We ran HSE06 on a Si vacancy close to the interface of a Si0.5Ge0.5 epilayer pseudomorphically strained to Si(001) (Δz = 2.0 Å into Si from interface 1, site with coordination 4 (all Si)) (remark: one site in one model; shallow levels aren't counted; a nearby site is lower; a lower state of another sort isn't counted) and found that its thermodynamically stable charge state for E_F at the Si0.5Ge0.5 valence band maximum is 0.00 e and its q (E_F at Si0.5Ge0.5 CBM) is -2 e.
We ran r2SCAN on the (20-25) twin boundary in WC-type WC (remark: not checked against measurements) and found that its work of separation of the perfect crystal along the grain boundary planes is 9.76 J/m2.
We ran DD-r²SCAN on interstitial N in monoclinic HfO2 [P21/c] (net spin 1 μB at charge -2 and 0 μB at charge -3) (remark: one charge is never the lowest (negative U); the same atoms are lower as another defect; such values missed their lab check) and found that its relaxation energy in charge state -2, from the equilibrium geometry of charge state -3 is 1.89 eV, its S (q = -2, from the q = -3 geometry) is 82, its effective harmonic phonon energy of the q = -2 potential energy curve in the -2/-3 configuration coordinate diagram is 20 meV, its relaxation energy in charge state -3, from the equilibrium geometry of charge state -2 is 1.88 eV, its S (q = -3, from the q = -2 geometry) is 77 and its effective harmonic phonon energy of the q = -3 potential energy curve in the -2/-3 configuration coordinate diagram is 21 meV.
When an isolated pair of neutral Ne and Ir atoms (lowest electronic state found, relative to the separate atoms) is calculated with scalar-relativistic MP2 (remark: not checked against measurements; lacks spin-orbit coupling, which matters here), the two-body interaction energy at 1.1 Å separation is 52.07 eV, the two-body interaction energy at 1.2 Å separation is 32.41 eV, the two-body interaction energy at 1.3 Å separation is 20.18 eV, the two-body interaction energy at 1.4 Å separation is 12.71 eV, the two-body interaction energy at 1.5 Å separation is 8.124 eV and the two-body interaction energy at 1.6 Å separation is 5.289 eV.
We ran HSE06 on r²SCAN geometries on an In atom (bonded to 5 O; 2.53 Å from the defect) at interstitial H (charge -1; as a hydroxyl; nearest metals In at 2.5 Å, In at 2.6 Å, In at 2.8 Å, Zn at 2.8 Å and Ga at 3.0 Å) in amorphous In-Ga-Zn oxide (In:Ga:Zn = 1:1:2) (remark: such values missed their lab check, which had only other elements; a learned potential made the glass; metals trap two of the electrons, and in HSE06 such forms are almost never as stable as charge +1; includes a lasting rearrangement of the glass) and found that its ¹¹⁵In NQCC (C_Q) is 183 MHz.
We ran r²SCAN + spin-orbit coupling + Boltzmann transport with a constant relaxation time on BaRh2B2 [I4/mmm, no. 139] (r2SCAN-optimized geometry) (remark: the same calculation in r2SCAN missed its lab check on Hall coefficients for a constant mean free path; the mean Hall coefficient's sign depends on the scattering that is assumed) and found that its ordinary low-field Hall coefficient R_H for B ∥ a at 295 K (negative for electrons) is -9.15 ×10⁻¹⁰ m³/C, its ordinary Hall resistivity per unit field ρ_H/B at 295 K for weak B along c (negative for electron-like conduction) is 14.1 ×10⁻¹⁰ m³/C and its orientationally averaged weak-field ordinary Hall coefficient at 295 K is -1.39 ×10⁻¹⁰ m³/C.
When a Si dangling bond (backed by two O and one Si) with added Cl near the interface of SiO2 on Si0.75Ge0.25(110) strained to Si (distance from interface 1 into the amorphous SiO2: 1.4 Å) is calculated with HISS (remark: one site in one model; the site was built around H, so may be tight; a lower structure may be missing; not checked against measurements), the energy change upon passivation, with atoms supplied by or released as Cl2 molecules and the Fermi energy at the center of the Si0.75Ge0.25 bandgap (negative when exothermic) is -2.92 eV and the passivation reaction energy (negative if exothermic) from HCl, releasing 1/2 H2 (Fermi level at mid-gap of Si0.75Ge0.25) is -1.90 eV.
When a single Ag adatom on two layers of pseudomorphic Ag on W(110) is calculated with transition-state theory on r²SCAN+rVV10 (remark: not checked against measurements; a lower route may have been missed; probably depends on the cell's size; the added element's arrangement is assumed), the jump rate per path along the easiest diffusion direction at 25 °C is 1.1e+08 s⁻¹, the jump rate per path along the easiest diffusion direction at 100 °C is 8e+08 s⁻¹, the jump rate per path along the easiest diffusion direction at 250 °C is 7.5e+09 s⁻¹ and the jump rate per path along the easiest diffusion direction at 400 °C is 2.6e+10 s⁻¹.
We ran scalar-relativistic ωB97M-V on a free pair of neutral beryllium and vanadium atoms (head-on approach along the lowest potential curve found, at the stated c.m. energy) (remark: not checked against measurements) and found that its distance of closest approach at 1 eV is 1.734 Å, its distance of closest approach at 3 eV is 1.503 Å, its distance of closest approach at 10 eV is 1.145 Å, its distance of closest approach at 30 eV is 0.902 Å, its distance of closest approach at 100 eV is 0.672 Å and its distance of closest approach at 300 eV is 0.4608 Å.
We ran DD-PBE0 on oxygen vacancy (V_O) in amorphous indium gallium zinc oxide with In:Ga:Zn = 2:1:3 (mean of the values at the individual sites) (remark: a learned potential made the glass; not checked against measurements) and found that its E_a,min (single vacancy hop, q = +2) is 0.55 eV.
When a free-standing 2.87 nm thick (100) film of NiSi2 [Fm-3m] (21 atomic layers, both faces Si-terminated, 300 K, current along [011]) is calculated with RPBE on rescaled r²SCAN geometries (remark: not checked against measurements), the width-normalised ballistic conductance for a chemical potential shift of -0.2 eV is 20.6 G₀/nm, the width-normalised ballistic conductance for a chemical potential shift of -0.1 eV is 21.4 G₀/nm, the width-normalised ballistic conductance for a chemical potential shift of +0.1 eV is 25.2 G₀/nm and the width-normalised ballistic conductance for a chemical potential shift of +0.2 eV is 25.6 G₀/nm.
We ran ωB97M-V without VV10//ωB97X-D3(BJ) on gaseous SeCl(OEt) (name: chloro(ethoxo)selenium) (remark: not checked against measurements) and found that its mean static electronic polarizability ⟨α⟩ is 11.0 Å3.
When the gas-phase dissociation Fe(CO)2(NO) → Fe(CO)2 + NO is calculated with ωB97M-V//ωB97X-D3(BJ) (remark: not checked against measurements; the double hybrid and the other functionals disagree; spin-contaminated), the bond dissociation energy at 0 K is 1.93 eV.
When a W atom (in C12H31N4W; bonded to 4 N, and to O of the surface) of reacted W(NtBu)2(NMe2)2 (turned into C12H31N4W (with H from the slab, on O)) on α-SiO2(0001) (quartz) with 9.7 geminal Si–OH groups per nm² (coverage 0.70 × 10¹⁴ cm⁻²) is calculated with HSE06 ΔSCF on r²SCAN+rVV10 geometries (remark: its lab check passed, but had no case like this; its calibration, in a metal, may not carry over; other products may be lower; less sure for a transition metal in a compound), the W 4f7/2 XPS binding energy referred to the vacuum level of the surface before adsorption and calibrated to a single measured peak is 39.12 eV.
When gaseous Cu(NEt2) (name: (diethylamido)copper) is calculated with binary-encounter-Bethe (BEB) theory on Hartree-Fock orbitals with an ωB97M-V threshold (remark: not checked against measurements; Hartree-Fock's electronic state may differ from DFT's), the total electron impact ionisation cross-section at 8 eV is 0.298 Å², the total electron impact ionisation cross-section at 10 eV is 0.789 Å², the total electron impact ionisation cross-section at 12 eV is 1.34 Å², the total electron impact ionisation cross-section at 15 eV is 2.72 Å², the total electron impact ionisation cross-section at 20 eV is 5.79 Å² and the total electron impact ionisation cross-section at 30 eV is 10.5 Å².
When a surface Ni atom (bonded to 6 Al and 4 Ni, and to Si of the adsorbate; 0.1 Å below the adsorbate-free surface's top heavy atom) beside reacted SiHCl3 (split into Cl2HSi (on Ni) and Cl (on Al and Ni)) on clean NiAl(110) slab (coverage 1.08 × 10¹⁴ cm⁻²) is calculated with PBEsol ΔSCF on r²SCAN+rVV10 geometries (remark: its lab check passed, but had no case like this; other products may be lower), the Ni 2p3/2 BE (vs. E_F, one-point calibration to experiment) is 853.46 eV and the XPS chemical shift of Ni 2p3/2 from the substrate component is 0.59 eV.